DFT results

formula	space group	case	functional	remark	isotropic ⁷⁷Se hyperfine coupling a [MHz]	axial ⁷⁷Se hyperfine coupling b (A∥ = a + 2b) [MHz]
diamond cubic Si	Fd-3m	Se on Si's site next to a vacancy of Si, charge -1, spin 1/2, about Cs symmetry, nucleus: Se with 3 Si at 2.43 Å, part of the defect, 3.61 Å from the atom with the most spin	PBEsol on HSE06 geometries	not a gapped ground state in this method; sensitive to the k-mesh; rough, as it's sensitive to the k-mesh; the isotropic part lacks core polarization; in a test radical the isotropic part was over 25% off the all-electron value	40.9	-2.82
wurtzite ZnO	-	Se replacing O, charge +1, spin 1/2, about C1 symmetry, nucleus: Se with 4 Zn at 2.38 to 2.49 Å, part of the defect and with the most spin	hybrid DFT (HSE06)	the isotropic part lacks core polarization; in a test radical the isotropic part was over 25% off the all-electron value	-55.7	300